First-principles data

Mo substituting for W (5-fold site) in Ag2W2O7 [P-1] (1 in 8) was studied in HSE06, where its computed max. energy gap near E_F equals 3.411 eV and its computed electronic gap between occupied and empty levels equals 3.411 eV.
Within r2SCAN, Al substituting for Ge (next to 2 Ni, 2 Pt and 6 Ti) in Ti3Pt2NiGe3 [Imm2] (1 in 12) is found to have a substitutional energy of 0.7 eV.
Within MS-PBEl, Ti3Ir4In intermetallic [P4/mmm] is found to have an average DOS within approximately ±0.4 eV of the Fermi level of 0.564 states/eV per atom.
LaNi4Zn2 intermetallic [I4/mmm] was studied in PBEsol, where its average DOS within approximately ±0.4 eV of the Fermi level equals 0.877 states/eV per atom.
The Sb_Te defect in Sc2Se2Te [Immm] (1/9 substitution) was studied in r2SCAN, where its net magnetic moment of the simulation cell (spin only) equals 1 μ_B and its largest local magnetic moment (spin contribution) equals 0.440 μ_B.
A (110)-oriented surface of Au2AgZn intermetallic [P4/mmm] (10.4 Å slab) was studied in WC (remark: doubtful), where its average DOS within approximately ±0.2 eV of the Fermi level equals 0.224 states/eV per atom.
Within r2SCAN, 4Hb-TaSe2 [P63/mmc] is found to have an average DOS within approximately ±0.4 eV of the Fermi level of 0.525 states/eV per atom.
Within MACE-MPA-0 (machine-learned potential), the copper indium oxide CuInO3 [R3m] is found to have a volume per atom of 12 Å³ per atom.
The Mn_Ti defect in TiRh5 intermetallic [Cmmm] (1/6 substitution) was studied in PBEsol, where its substitutional energy equals 2.2 eV.
A thin (100)-oriented layer of Ti2In5 intermetallic (approximately 10 Å thick, with Cd on the outermost In sites) was studied in optB86b-vdW, where its spin polarization ratio near the Fermi energy equals 12.62 % and its largest local magnetic moment (spin contribution) equals 0.975 μ_B.
Within PBEsol, the (001) surface of FePd5Cu6 [Immm] (5.7 Å film) is found to have an average DOS within approximately ±0.2 eV of the Fermi level of 0.723 states/eV per atom, a spin polarization ratio near the Fermi energy of -39.89 % and a largest local magnetic moment (spin contribution) of 3.169 μ_B.
Within HSE06, the (001) surface of MnPt3Cu [Cmcm] (3.9 Å film) (remark: not the ground state) is found to have an average DOS within approximately ±0.2 eV of the Fermi level of 0.425 states/eV per atom, a spin polarization ratio near the Fermi energy of -6.62 % and a largest local magnetic moment (spin contribution) of 4.527 μ_B.
A (110) film of RuB2 (about 7 Å thick) was studied in PBEsol, where its average DOS within approximately ±0.2 eV of the Fermi level equals 0.348 states/eV per atom.
Within PBEsol, a (10-10)-oriented surface of rhodium nickel phosphide RhNiP [P-62m] (20.4 Å slab) is found to have a work function of 5.0 eV.
Within r²SCANh, the He_i^{0} defect in K2FeO6I [Fm-3m] (40-atom simulation cell) (remark: not the ground state) is found to have a computed max. energy gap near E_F of 1.422 eV, a computed electronic gap between occupied and empty levels of 1.422 eV, a net magnetic moment of the simulation cell (spin only) of 20 μ_B and a largest local magnetic moment (spin contribution) of 4.143 μ_B.
Within HSE06, the Pb_In defect (site 1 of 3) in scandium indium nitride Sc5In3N8 [R3m] (1/9 substitution) is found to have a computed electronic gap between occupied and empty levels of 0.000 eV.
Within MACE-MPA-0 (machine-learned potential), IrCo2Pt intermetallic [P4/nmm] is found to have a compression modulus of 257 GPa.
Within r2SCAN, a (100)-oriented surface of cerium copper silicide CeCu2Si2 [I4/mmm] (6.0 Å slab) is found to have a work function of 4.0 eV.
Within PBEsol, the (110) surface of RhPt4Al5 [P4/m] (4.8 Å film) is found to have an average DOS within approximately ±0.2 eV of the Fermi level of 0.509 states/eV per atom.
Within MACE-MPA-0 (machine-learned potential), InAlGa3BP6 [Cm] is found to have a compression modulus of 81 GPa.
A (110)-oriented surface of lead selenide PbSe2 [Pa-3] (10.1 Å slab) was studied in HSE06, where its computed energy band gap equals 1.6 eV.
Within optPBE-vdW, a neutral Ti vacancy (site 1 of 2) in Ti3NTe [Cmcm] (30-atom cell) is found to have an average DOS within approximately ±0.4 eV of the Fermi level of 0.736 states/eV per atom.
Within LDA, a (100)-oriented surface of LaBi3 intermetallic [I4/mmm] (9.4 Å slab) (remark: doubtful: it includes the strain energy of another functional's geometry) is found to have a surface energy of 0.8 J/m^2.
The (10-11) surface of SrLa2 [P-3m1] (12.4 Å film) was studied in PBEsol, where its work function equals 2.8 eV.